Computed values

solid Zr(C11H20N3)(iPr-guan)(NMe2)2 (C11H20N3 has SMILES CC(C)(C)n1ccn(C(C)(C)C)c1=[N-]), molecular crystal, s.g. P212121, 4 f.u. per primitive cell, hypothetical, titanium-analogue packing
functional: rev-vdW-DF2
average Zr-N bond distance: 2.158 angstrom
shortest intermolecular H···H distance: 2.08 angstrom
min. intermol. C-H dist.: 2.74 angstrom
shortest intermolecular C···C distance: 3.38 angstrom